At the rev-vdW-DF2 level, CCHCH2CO on Ru(0001) shows a smallest bond length between C of the adsorbate and Ru of the surface of 1.97 Å, a smallest bond length between O of the adsorbate and Ru of the surface of 2.08 Å, a longest C–C bond in the adsorbed species of 1.53 Å, a max. C-H bond length (adsorbate) of 1.11 Å and an internal C-O bond length of the adsorbate of 1.30 Å.